Task: estimate the PBEsol result for Na2ZnBr4 in Pmn21.
Answer: net magnetization 0.00 Bohr magnetons per atom

Q: What does PBEsol give for CaVB$_{4}$ in P6/mmm, #191?
A: The net magnetization is 0.00 Bohr magnetons per atom.

Task: estimate the r2SCAN result for LiNiBe$_{2}$ in Fm$\bar{3}$m, #225.
Answer: net magnetization 0.00 Bohr magnetons per atom

Q: What does r2SCAN give for Zr$_{4}$RhCu in P4/mmm, #123?
A: The net magnetization is 0.00 Bohr magnetons per atom.

Q: What does r2SCAN give for CaCoO$_{3}$ in Cmcm, #63 (remark: the magnetic order is undecided)?
A: The net magnetization is 0.20 Bohr magnetons per atom.

Task: estimate the r2SCAN result for Li$_{4}$MgTiAl$_{2}$ in R$\bar{3}$m, #166.
Answer: net magnetization 0.00 Bohr magnetons per atom

Task: estimate the r2SCAN result for YbNi$_{2}$GeP in I4mm, #107.
Answer: net magnetization 0.00 Bohr magnetons per atom

Q: What does r2SCAN give for La$_{2}$W$_{3}$O$_{12}$ in Pbcn, #60?
A: The net magnetization is 0.00 Bohr magnetons per atom.

Q: What does r2SCAN+rVV10 give for CdGa$_{4}$Bi$_{4}$S in R3m, #160?
A: The net magnetization is 0.00 Bohr magnetons per atom.

Q: What does r2SCAN+rVV10 give for Cs$_{2}$ThCl$_{6}$ in Fm$\bar{3}$m, #225?
A: The net magnetization is 0.00 Bohr magnetons per atom.

Task: estimate the HSE06 result for K$_{2}$TiO$_{3}$ in Cmcm, #63.
Answer: net magnetization 0.00 Bohr magnetons per atom

Task: estimate the r2SCAN result for CuAl$_{2}$O$_{4}$ spinel (remark: the magnetic order is undecided).
Answer: net magnetization 0.00 Bohr magnetons per atom